{"compound": "monoclinic GaAlO3", "space_group": "C2/m", "system": "temperature: 300, grain: 20", "method": "r2SCAN", "lattice thermal conductivity in its best direction at 300 K by the Boltzmann equation in r2SCAN [W/(m K)]": 36.85, "mean lattice thermal conductivity with one isotope of each element at 300 K by the Boltzmann equation in r2SCAN [W/(m K)]": 27.04, "share of the heat-carrying phonons' scattering that is by four-phonon collisions at 300 K by the Boltzmann equation in r2SCAN [%]": 3.0, "free path beyond which half of the heat is carried at 300 K by the Boltzmann equation in r2SCAN [nm]": 73.6, "lattice thermal conductivity along a at 300 K by the Boltzmann equation in r2SCAN [W/(m K)]": 19.71, "lattice thermal conductivity along b at 300 K by the Boltzmann equation in r2SCAN [W/(m K)]": 36.85}
{"compound": "cesium zinc arsenide (Cs2Zn5As4)", "space_group": "Cmcm", "method": "r2SCAN", "density [g/cm³]": 5.82, "energy above competing phases [meV/atom]": 32}
{"compound": "CaOHBr", "space_group": "P6_3mc", "method": "r2SCAN+rVV10", "net magnetic moment [μB/atom]": 0.00}
{"compound": "Li-Pd-Be compound Li3Pd2Be13", "space_group": "P-6m2", "method": "r2SCAN", "density [g/cm³]": 3.37, "energy above competing phases [meV/atom]": 74, "cohesive energy [eV/atom]": 3.60, "states at Fermi level [per eV per atom]": 0.31}
{"compound": "InZr2C MAX phase", "method": "PBEsol", "formation energy [eV/atom]": -0.78}
{"compound": "bismuth vanadium oxide (Bi5V3O15)", "space_group": "P1", "system": "double counting: following, kelvin: 600, wavelength: 633", "method": "r2SCAN+DMFT at 600 K with no U on the anions", "paramagnet's gap in DMFT's optics [eV]": 2.8, "absorption coefficient at 633 nm by DMFT [per μm]": 0.0}
{"compound": "strontium nickel oxide (SrNiO3)", "space_group": "C2/c", "system": "(110) slab, without spin polarization", "method": "r2SCAN+rVV10", "ionization energy [eV]": 4.76}
{"compound": "γ-FeO2H", "space_group": "Cmc2_1", "system": "start: r²SCAN", "method": "spin-polarised G0W0 from r2SCAN", "margin from the conduction edge up to the lowest empty d level by G0W0 from r2SCAN [eV]": 0.00}